Simulation summary

crystal  space group  functional  result
tetragonal SrNi₄Ga₂  I4/mcm  r²SCAN  mean Bader effective charge Q_B of Sr 1.31 e; mean Bader effective charge Q_B of Ni -0.37 e; mean Bader effective charge Q_B of Ga 0.08 e
trigonal RbCuGa₂Br₈  P3̄  r2SCAN+rVV10  mean Bader effective charge Q_B of Rb 0.88 e; mean Bader effective charge Q_B of Cu 0.62 e; mean Bader effective charge Q_B of Ga 1.38 e; mean Bader effective charge Q_B of Br -0.53 e
Bi(BF4)3  P63/m  r²SCAN  mean Bader effective charge Q_B of Bi 2.43 e; mean Bader effective charge Q_B of B 2.52 e; mean Bader effective charge Q_B of F -0.83 e
Tl5OCl2F  Cmc21  r2SCAN+rVV10  mean Bader effective charge Q_B of Tl 0.67 e; mean Bader effective charge Q_B of O -1.18 e; mean Bader effective charge Q_B of Cl -0.71 e; mean Bader effective charge Q_B of F -0.78 e
orthorhombic Li₃Pb₂Cl₇  Cmc2₁  r2SCAN+rVV10  mean Bader effective charge Q_B of Li 0.91 e; mean Bader effective charge Q_B of Pb 1.34 e; mean Bader effective charge Q_B of Cl -0.77 e
cubic In₂Si₂O₇  Fd3̄m  r²SCAN  mean Bader effective charge Q_B of In 2.03 e; mean Bader effective charge Q_B of Si 3.33 e; mean Bader effective charge Q_B of O -1.53 e
orthorhombic Sc₆MgMn₂  Immm  r²SCAN  mean Bader effective charge Q_B of Sc 0.97 e; mean Bader effective charge Q_B of Mg -0.89 e; mean Bader effective charge Q_B of Mn -2.46 e
tetragonal Ir₂VGa  I4/mmm  r²SCAN  mean Bader effective charge Q_B of Ir -0.99 e; mean Bader effective charge Q_B of V 1.33 e; mean Bader effective charge Q_B of Ga 0.64 e